First-principles data

According to HSE06, a H_i center in 4H-silicon carbide (4H polytype, charge 0, spin 1/2, about C3v symmetry, nucleus: C with 4 Si at 1.88 to 1.91 Å and 1 H at 2.09 Å, 2.09 Å from the atom with the most spin, mean of 3 alike) (remark: this charge is never the stable one) has a carbon-13 contact hyperfine coupling of 21.2 MHz, a ¹³C anisotropic hyperfine parameter b (A∥ = a + 2b) of 4.27 MHz, a spin density integrated over the atom's Voronoi cell of 0.039 electrons, a s-projected spin magnetization within the atom's PAW sphere of 0.004 electrons and a site-projected net spin of p character (PAW sphere) of 0.019 electrons.